Computed values

AlGa3P2N2 (I4/mmm) | r2SCAN meta-GGA | density of electronic states g(E) within roughly 0.4 eV on either side of the Fermi level: 0.305 states/eV per atom | max. Γ phonon freq. (computed cell): 438.9 cm^-1
Cd2PbS3 (P63mc) | PET-OMat-S (machine-learned potential) | formation energy: -0.54 eV/atom